DFT results

formula	symmetry	method	B0 [GPa]
InTi4SbN2	P-6m2, #187	DFT (PBEsol)	150
In5Zn2ZrHf3	Pm, #6	DFT (PBEsol)	103
ordered Sc2S0.5Te2.5	C2/m, #12	DFT (PBEsol)	41
InWO4	Pmmm, #47	PET-OMAD-S (machine-learned potential)	185